Computed values

When interstitial Re in ZrB2 [P6/mmm] is calculated with RPBE on r2SCAN geometries (remark: not checked against measurements; may not be converged with the cell's size; it pushes an atom of B off its site), the solution energy of Re relative to bulk Re is 10.56 eV.

When Ti on Rh's site in RhAl [Pm-3m] (rich limits set by the pure elements or spontaneous vacancies, ignoring other compounds) is calculated with r²SCAN (remark: not checked against measurements), the dissolution energy of Ti from bulk Ti (Rh-rich) is 2.12 eV and the dissolution energy of Ti from bulk Ti (Al-rich) is 0.34 eV.

When the V_Mo–B complex in orthorhombic MoN (molybdenum mononitride) [Pnma, orthorhombic] (B next to 3 N, including the vacancy's formation, B taken from B2H6 with release of H2, removed Mo referred to the pure element) is calculated with r2SCAN+rVV10 on rescaled r2SCAN geometries (remark: not checked against measurements; the defect's cell may have distorted, which slightly raises its energy), the solution energy without ZPE correction is 1.88 eV and the heat of solution with the ZPE correction calculated in r2SCAN is 1.59 eV.

We ran PBEsol on rescaled r2SCAN geometries on Br trapped at a vacancy of Ti in TiAlN2 [I41/amd] (Br next to 6 N and 3 Ti and 1 Al, one Al atom moved from its own site to a site of Ti, including the vacancy's formation, Br taken from Br2 gas, removed Ti referred to the pure element) (remark: not checked against measurements) and found that its solution energy without ZPE correction is 9.85 eV and its heat of solution with the ZPE correction calculated in r2SCAN is 9.88 eV.

When Ag on Si's site in TiSi [Pnma] is calculated with optB86b-vdW on r2SCAN geometries (remark: not checked against measurements), the Ag impurity formation energy, referenced to bulk Ag and bulk Si is 2.42 eV.

When Mg on the Si site (Mg_Si) in hexagonal NbSi2 (niobium disilicide) [P6_222, hexagonal] is calculated with PBEsol on r2SCAN geometries (remark: not checked against measurements), the Mg impurity formation energy, referenced to bulk Mg and bulk Si is 1.64 eV.

We ran PBEsol on r2SCAN geometries on interstitial Ni (Ni_i) in hexagonal Hf (hafnium metal) [P6_3/mmc, hexagonal] (remark: not checked against measurements) and found that its solution energy of Ni relative to bulk Ni is 1.20 eV.

We ran RPBE on rescaled r2SCAN geometries on the V_Ti–P complex in hexagonal Al1 C1 Ti2 [P6_3/mmc, hexagonal] (P next to 5 Ti and 7 Al, one Al atom moved from its own site to a site of Ti, including the vacancy's formation, P taken from PH3 with release of H2, removed Ti referred to the pure element) (remark: not checked against measurements) and found that its solution energy without ZPE correction is 1.41 eV and its heat of solution with the ZPE correction calculated in r2SCAN is 1.21 eV.

We ran r²SCAN on interstitial Ge in amorphous Ti37Al27C36 (relaxed from the largest voids, mean over sites) (remark: not checked against measurements; a learned potential made the glass; an estimate, as the glass settled further at some sites) and found that its solution energy referenced to bulk Ge is 0.57 eV.

We ran RPBE on r2SCAN geometries on interstitial Zn (Zn_i) in hexagonal TiB2 (titanium diboride) [P6/mmm, hexagonal] (remark: not checked against measurements; may not be converged with the cell's size; it pushes an atom of B off its site) and found that its solution energy of Zn relative to bulk Zn is 8.78 eV.

When interstitial La in amorphous SrTiO3 (charge +3, Fermi level at mid-gap, mean over cells' lowest sites) is calculated with r2SCAN+rVV10 on r2SCAN geometries (remark: not checked against measurements; a learned potential made the glass), the solution energy referenced to bulk La is -5.87 eV and the solution energy relative to a free lanthanum atom is -10.08 eV.

We ran RPBE on r2SCAN geometries on Ca on the W site (Ca_W) in tetragonal WSi2 (tungsten silicide) [I4/mmm, tetragonal] (remark: not checked against measurements; may not be converged with the cell's size) and found that its Ca impurity formation energy, referenced to bulk Ca and bulk W is 3.72 eV.

We ran PBEsol on rescaled r2SCAN geometries on the V_Al–S complex in tetragonal NbAl3 (niobium trialuminide) [I4/mmm, tetragonal] (the lowest of the inequivalent Al sites, S next to 4 Nb and 8 Al, including the vacancy's formation, S taken from H2S with release of H2, removed Al referred to the pure element) (remark: not checked against measurements) and found that its solution energy without ZPE correction is 1.65 eV and its heat of solution with the ZPE correction calculated in r2SCAN is 1.55 eV.

When the V_N–F complex in hexagonal VN (vanadium(III) nitride) [P-6m2, hexagonal] (F next to 6 V and 8 N, including the vacancy's formation, F taken from HF with release of H2, removed N referred to the pure element) is calculated with r2SCAN+rVV10 on rescaled r2SCAN geometries (remark: not checked against measurements), the solution energy without ZPE correction is 3.06 eV and the heat of solution with the ZPE correction calculated in r2SCAN is 3.02 eV.

We ran RPBE on r2SCAN geometries on Pd on the Ru site (Pd_Ru) in cubic Ru1 Ti1 [Pm-3m, cubic] (remark: not checked against measurements) and found that its Pd impurity formation energy, referenced to bulk Pd and bulk Ru is 0.79 eV.

When B trapped at a vacancy of Si in Pd2Si [P-62m] (the lowest of the inequivalent Si sites, B next to 9 Pd, including the vacancy's formation, B taken from B2H6 with release of H2, removed Si referred to the pure element) is calculated with r2SCAN+rVV10 on rescaled r2SCAN geometries (remark: not checked against measurements), the solution energy without ZPE correction is 1.81 eV and the heat of solution with the ZPE correction calculated in r2SCAN is 1.42 eV.

When the V_Ti–Cl complex in hexagonal Al1 N1 Ti2 [P6_3/mmc, hexagonal] (Cl next to 3 Ti, one Al atom moved from its own site to a site of Ti, including the vacancy's formation, Cl taken from HCl with release of H2, removed Ti referred to the pure element) is calculated with r2SCAN+rVV10 on rescaled r2SCAN geometries (remark: not checked against measurements), the solution energy without ZPE correction is 3.88 eV and the heat of solution with the ZPE correction calculated in r2SCAN is 3.88 eV.

When Li on the Al site (Li_Al) in trigonal Al3 Ni2 [P-3m1, trigonal] (the lowest of the inequivalent sites) is calculated with r²SCAN (remark: not checked against measurements), the Li impurity formation energy, referenced to bulk Li and bulk Al is 1.50 eV.

We ran optB86b-vdW on r2SCAN geometries on V on Ta's site in Ta4N3 [I4/mmm] (vacancy-ordered rock-salt structure, the lowest of the inequivalent sites) (remark: not checked against measurements) and found that its V impurity formation energy, referenced to bulk V and bulk Ta is -0.04 eV.

When interstitial Re (Re_i) in hexagonal TaN (tantalum(III) nitride) [P-62m, hexagonal] is calculated with optB86b-vdW on r2SCAN geometries (remark: not checked against measurements; may not be converged with the cell's size), the solution energy of Re relative to bulk Re is 9.06 eV.

When an extra Pt atom in hydrogenated amorphous silicon nitride (SiN:H) with 20% H (charge -1, Fermi level at mid-gap, mean over cells' lowest sites) is calculated with HSE06 on r2SCAN geometries (remark: not checked against measurements; the glass is a bond-switching model; the glass settled further in some cells; charge or spin leaves the guest in some cells), the solution energy relative to a free platinum atom is -3.55 eV.

We ran PBEsol on r2SCAN geometries on Pd on Al's site in V2AlC [P63/mmc] (remark: not checked against measurements) and found that its Pd impurity formation energy, referenced to bulk Pd and bulk Al is 0.14 eV.

When the V_Au–P complex in cubic AuAl2 (gold dialuminide) [Fm-3m, cubic] (P next to 8 Al, including the vacancy's formation, P taken from PH3 with release of H2, removed Au referred to the pure element) is calculated with r2SCAN+rVV10 on rescaled r2SCAN geometries (remark: not checked against measurements), the solution energy without ZPE correction is 0.73 eV and the heat of solution with the ZPE correction calculated in r2SCAN is 0.52 eV.

When one CO molecule in amorphous phase of GeS2 (at one cell's lowest site, centred 3.73 Å from the nearest atom of the undisturbed glass, closest contact O to S 3.42 Å) is calculated with r2SCAN on r2SCAN+rVV10 geometries (remark: not checked against measurements; a learned potential made the glass), the gas insertion energy E_ins (w.r.t. the free gas, negative for binding) is -0.10 eV.

When Ga on the Ir site (Ga_Ir) in orthorhombic IrSi (iridium monosilicide) [Pnma, orthorhombic] is calculated with RPBE on r2SCAN geometries (remark: not checked against measurements), the Ga impurity formation energy, referenced to bulk Ga and bulk Ir is 1.10 eV.

We ran r²SCAN on Os on the Zr site (Os_Zr) in cubic ZrC (zirconium(IV) carbide) [Fm-3m, cubic] (remark: not checked against measurements) and found that its Os impurity formation energy, referenced to bulk Os and bulk Zr is 4.53 eV.

We ran r²SCAN on interstitial Hf in amorphous Si3N4 (charge +2, Fermi level at mid-gap, mean over cells' lowest sites) (remark: not checked against measurements; a learned potential made the glass; the guest binds to a flaw of the glass in some cells) and found that its solution energy referenced to bulk Hf is 0.49 eV and its solution energy relative to a free hafnium atom is -5.88 eV.

We ran optB86b-vdW on r2SCAN geometries on Mn on Si's site in RuSi [Pm-3m] (remark: not checked against measurements; may not be converged with the cell's size) and found that its Mn impurity formation energy, referenced to bulk Mn and bulk Si is 0.55 eV.

When Be on the Si site (Be_Si) in cubic Mo3Si (trimolybdenum silicide) [Pm-3n, cubic] is calculated with optB86b-vdW on r2SCAN geometries (remark: not checked against measurements), the Be impurity formation energy, referenced to bulk Be and bulk Si is 0.88 eV.

We ran r²SCAN on Br trapped at a vacancy of Ta in Ta2N [P-31m] (Br next to 7 Ta and 4 N, including the vacancy's formation, Br taken from HBr with release of H2, removed Ta referred to the pure element) (remark: not checked against measurements) and found that its solution energy without ZPE correction is 4.79 eV and its ZPE-corrected solution energy is 4.80 eV.

When Mg on the Ta site (Mg_Ta) in trigonal Ta2C (ditantalum carbide) [P-3m1, trigonal] (rich limits set by the pure elements or spontaneous vacancies, ignoring other compounds) is calculated with RPBE on r2SCAN geometries (remark: not checked against measurements), the dissolution energy of Mg from bulk Mg (Ta-rich) is 2.33 eV and the dissolution energy of Mg from bulk Mg (C-rich) is 1.34 eV.

We ran PBEsol on r2SCAN geometries on interstitial Ru in amorphous MoN (relaxed from the largest voids, mean over sites) (remark: not checked against measurements; a learned potential made the glass) and found that its solution energy referenced to bulk Ru is 0.83 eV.